DFT results

| compound | symmetry | functional | volume [Å³/atom] |
|---|---|---|---|
| LiCr2Mo3O12 | P-1 | HSE06 | 14.4 |